Calculated properties

C₅H₇Br₂N₅ (Pnma, #62) by LDA (remark: doubtful: it includes the strain energy of another functional's geometry) => ΔHf -0.40 eV/atom
PdAu₆Sn (I4/mmm, #139) by LDA => ΔHf -0.12 eV/atom
CdSn₃O₄ (P4mm, #99) by r2SCAN+rVV10 => ΔHf -1.29 eV/atom
Rb₂CaMgBi₂ (P-4m2, #115) by LDA => ΔHf -0.66 eV/atom
chalcopyrite copper aluminum disulfide (I-42d, #122) by r2SCAN => ΔHf -0.99 eV/atom
Mg2PbHg9S6Te6 (Cm) by r2SCAN => ΔHf -0.33 eV/atom
LaZn₂In (Pmma, #51) by PET-OMat-S (machine-learned potential) => ΔHf -0.39 eV/atom
CeWO₄ (C2/c, #15) by HSE06 (remark: doubtful: it includes the strain energy of another functional's geometry) => ΔHf -2.81 eV/atom